Calculated properties

diamond cubic Si, H interstitial defect next to Au on a lattice site, charge 0, spin 1, about Cs symmetry, nucleus: Si with 3 Si at 2.33 to 2.35 Å and 1 Au at 2.36 Å, 2.36 Å from the atom with the most spin
functional: DD-PBE0 on HSE06 geometries
remark: the ground state is unsure; the isotropic part lacks core polarization
²⁹Si a_iso: -10.5 MHz
²⁹Si anisotropic hyperfine parameter b (with A∥ = a + 2b): -5.45 MHz